O solute at the Σ13 (320)/[001] symmetrical tilt grain boundary of fcc Cu, one solute per 0.69 nm² of boundary area
functional: r²SCAN
remark: not checked against measurements
surface segregation energy from an interstitial site in bulk Cu, solute at its most stable site on either fracture surface (negative if bound): -2.16 eV